surface-hydroxylated α-Al2O3(0001) with bridge-bonded OH at an areal density of 15.3 nm⁻², band of the antisymmetric C-H stretch of CH3 bonded to C (mixed with the C-H stretch of CH2 bonded to two C; 2 modes per cell) at the reacting site after the step O-H* + Si(nPr)Cl3 → O-Si(nPr)Cl2* + HCl, A_cell = 1.4 nm² by rev-vdW-DF2 (remark: the product may have lower forms) => mean length of the stretching bonds 1.104 Å
vacancy on the Ga site near the interface of Al2O3 and As-terminated In0.5Ga0.5As (001), interface 2 (lower, As-terminated In0.5Ga0.5As (001) vs Al2O3), 5.4 Å into In0.5Ga0.5As, site with 4 As bonds by TASK (remark: one site in one model; the defect moves or rebonds away from this site; includes a wider rearrangement of the stack; the same calculation in HSE06 missed its lab check) => transition level above valence band of In0.5Ga0.5As (-1/-3) 0.71 eV
the gas-phase ion-pair formation e⁻ + CH2NMe2 → NMe2⁺ (rearranged) + CH2⁻ + e⁻, parent molecule: dimethylaminomethyl radical by CCSD(T)//ωB97X-D3(BJ) (remark: not checked against measurements) => thermochemical threshold energy at 0 K 9.18 eV
the reaction Ru(CO)5* → Ru(CO)4* + CO* on Ru(0001) precovered with 7.5 NH per nm², 1.59 nm² cell by harmonic transition-state theory on RPBE//rev-vdW-DF2 (remark: a ligand is bound by another atom than usual; an adsorbed state may be short-lived; it may split as it lands; the layer has a lower arrangement that the search missed; may be too fast, as any rise to the separated fragments isn't counted) => log10 of the forward rate constant in s⁻¹ (200 °C) 13.0, log10 of the forward rate constant in s⁻¹ (300 °C) 13.1, log10 of the forward rate constant in s⁻¹ (400 °C) 13.1